{"compound": "Cs2NaGaBr6", "space_group": "Fm-3m", "system": "on the lattice of Cs2NaInBr6", "method": "PBEsol", "remark": "doubtful", "mh* (harmonic average over directions) [m₀]": 1.321}
{"compound": "Sn2MgO3", "space_group": "Pmn21", "method": "MVS", "mh* (harmonic average over directions) [m₀]": 0.464, "optical transition energy (median) [eV]": 4.104}
{"compound": "LiCaBN2", "space_group": "I-4m2", "method": "LDA", "remark": "doubtful", "mh* (harmonic average over directions) [m₀]": 2.938}
{"compound": "Cs2HgTe2", "space_group": "C2/m", "method": "AM05", "mh* (harmonic average over directions) [m₀]": 0.684}
{"compound": "VNO2F6", "space_group": "Cmmm", "method": "LDA+U", "remark": "doubtful: it relaxed to a cell whose proportions differ from the given one's by over 8%", "mh* (harmonic average over directions) [m₀]": 4.591}
{"compound": "Ta2SnO6", "space_group": "C2/m", "system": "-0.8% biaxial strain in the (001) plane", "method": "PBEsol", "mh* (harmonic average over directions) [m₀]": 1.721, "strain energy [meV per atom]": 1.454, "average of the two in-plane principal stresses (tension taken as positive) [GPa]": -1.804}
{"compound": "Mo2S2SeTe", "space_group": "P3m1", "system": "-2% biaxial strain in the (0001) plane", "method": "r2SCAN+D3(BJ)", "mh* (harmonic average over directions) [m₀]": 1.231, "strain energy [meV per atom]": 12.76, "average of the two in-plane principal stresses (tension taken as positive) [GPa]": -5.090}
{"compound": "MgHgS2", "space_group": "P3m1", "method": "rMS-RPBEl", "mh* (harmonic average over directions) [m₀]": 0.349}
{"compound": "NaCl", "space_group": "R3m", "system": "+1.5% biaxial strain in the (11-20) plane", "method": "PBEsol+D3", "mh* (harmonic average over directions) [m₀]": 2.523}
{"compound": "ordered GaSe0.75S0.25", "space_group": "P63mc", "method": "rev-vdW-DF2", "mh* (harmonic average over directions) [m₀]": 0.245}
{"compound": "As4GeS8", "space_group": "F-43m", "system": "at 4.5 GPa", "method": "LAK", "mh* (harmonic average over directions) [m₀]": 0.634, "optical transition energy (median) [eV]": 4.110}
{"compound": "β-SnSe", "method": "r2SCAN+rVV10", "remark": "doubtful: the gap is so narrow that the bands may be inverted", "mh* (harmonic average over directions) [m₀]": 0.099, "lab value": "SnSe (orthorhombic, Pnma): hole mass = 0.15 m_e (density-of-states)"}
{"compound": "TiSn3S7Se", "space_group": "R3m", "system": "-2% uniaxial strain along [0001]", "method": "HSE06", "remark": "doubtful", "mh* (harmonic average over directions) [m₀]": 0.886}
{"compound": "MgCdSi2As4", "space_group": "I-4", "method": "r²SCAN", "mh* (harmonic average over directions) [m₀]": 0.248, "Hill-averaged shear modulus GH [GPa]": 33.73, "Young's modulus (Voigt–Reuss–Hill average) [GPa]": 86.77, "stiffness matrix element C11 [GPa]": 105.4, "stiffness matrix element C12 [GPa]": 48.75}
{"compound": "melilite-type Ba2CdGe2O7", "system": "on the lattice of Ba2CuGe2O7", "method": "PBEsol", "remark": "doubtful", "mh* (harmonic average over directions) [m₀]": 2.766}
{"compound": "C14H12N2O4", "space_group": "P-1", "method": "r2SCAN+D3(BJ)", "remark": "doubtful: two programs disagree under rVV10", "mh* (harmonic average over directions) [m₀]": 3.737}
{"compound": "SrSc2O4", "space_group": "C2/m", "method": "vdW-DF2", "remark": "doubtful", "mh* (harmonic average over directions) [m₀]": 3.189}
{"compound": "ordered Si0.5Ge0.5O2", "space_group": "P21/c", "method": "r²SCAN", "mh* (harmonic average over directions) [m₀]": 1.283}
{"compound": "BaPb3O4", "space_group": "P-62c", "method": "PBEsol", "mh* (harmonic average over directions) [m₀]": 0.895, "Hill-averaged shear modulus GH [GPa]": 16.65, "Young's modulus (Voigt–Reuss–Hill average) [GPa]": 42.76, "stiffness matrix element C11 [GPa]": 42.84, "stiffness matrix element C12 [GPa]": 27.69}
{"compound": "CaMgYTaO6", "space_group": "F-43m", "method": "MS2", "mh* (harmonic average over directions) [m₀]": 1.117}
{"compound": "K2Li2HfTe4", "space_group": "C2/m", "method": "r²SCAN", "remark": "doubtful", "mh* (harmonic average over directions) [m₀]": 0.432}
{"compound": "InS", "space_group": "Pnnm", "method": "PBEsol+D3(BJ)", "mh* (harmonic average over directions) [m₀]": 0.650}
{"compound": "ordered In0.2Ga0.8P", "space_group": "Cm", "method": "r²SCAN", "mh* (harmonic average over directions) [m₀]": 0.250}
{"compound": "CH3BrClF", "space_group": "Pnma", "method": "TASK", "mh* (harmonic average over directions) [m₀]": 2.015}
{"compound": "AgZnAlSe3", "space_group": "Cc", "method": "r²SCAN", "mh* (harmonic average over directions) [m₀]": 0.959, "E − E(Cm order, 71% unlike pairs) [meV per atom]": -2.123}
{"compound": "Na6AsPS8", "space_group": "Pm", "method": "PBEsol", "remark": "doubtful", "mh* (harmonic average over directions) [m₀]": 3.990}
{"compound": "In4AlP4As", "space_group": "R3m", "system": "-2% biaxial strain in the (11-20) plane", "method": "PBEsol", "mh* (harmonic average over directions) [m₀]": 0.154, "strain energy [meV per atom]": 8.301, "average of the two in-plane principal stresses (tension taken as positive) [GPa]": -2.675}
{"compound": "Cs2AgRhCl6", "space_group": "Fm-3m", "system": "on the lattice of Rb2AgRhCl6", "method": "PBEsol", "mh* (harmonic average over directions) [m₀]": 2.674}
{"compound": "HfZrTi2O8", "space_group": "Cm", "system": "-1.6% biaxial strain in the (001) plane", "method": "r²SCAN", "mh* (harmonic average over directions) [m₀]": 1.766, "strain energy [meV per atom]": 5.428, "average of the two in-plane principal stresses (tension taken as positive) [GPa]": -3.760}
{"compound": "HfSnPtSe6", "space_group": "R3", "method": "TM", "mh* (harmonic average over directions) [m₀]": 0.491}
{"compound": "B5AlN4P2", "space_group": "R3", "system": "-0.5% biaxial strain in the (0001) plane", "method": "TASK", "mh* (harmonic average over directions) [m₀]": 0.645}
{"compound": "Y2SeO6", "space_group": "I-42m", "method": "HSE06", "remark": "doubtful: two programs disagree under PBEsol", "mh* (harmonic average over directions) [m₀]": 1.732}